Computed values

crystal & space group & system & method & result \\
\hline
cubic YZrZn2(110) surface & Fm-3m, cubic & 7.2 Å thick & r²SCAN & mean distance to the nearest neighbour 2.916 Å; distance between the film's outermost nuclei 5.251 Å; shortest distance between two atoms 2.889 Å \\
monoclinic CaPb2SnTe4 & P2/m, monoclinic & neutral tellurium vacancy defect (VTe) (next to 1 Ca, 3 Pb and 2 Sn), periodic cell with 32 atoms & HSE & calculated widest gap near the Fermi level 0.928 eV; calculated gap between filled and empty levels 0.928 eV \\
triclinic MoCuAl10 & P-1, triclinic & neutral aluminum vacancy defect (VAl) (next to 9 Al and 3 Cu), periodic cell with 36 atoms & r²SCAN & mean outward shift of the defect site's first shell of neighbours -0.009 Å; largest shift of a host atom 0.199 Å \\
SrPb2Te3 & P-3m1 & (11-20) surface, 9.2 Å film & r2SCAN+rVV10 & electron affinity 3.08 eV \\